Calculated properties

| Compound | System | Functional | Remark | Solution energy (taking up wurtzite BeO and giving off monoclinic HfO2) [eV per Be] | Vacuum-level step change abs(ΔE_vac(doped) − ΔE_vac(undoped)) [eV] |
|---|---|---|---|---|---|
| a free-standing (101) film of 6 cation layers cut from tetragonal (P42/nmc) HfO2 | indexed on a 3.6 × 3.6 × 5.2 Å cell, bare, doped with 1 Be for Hf and 1 O vacancy per 45 Å² cell, dopants in the middle layers | r²SCAN+rVV10 | not checked against measurements; the doped film is only metastable | 3.113 | 0.39 |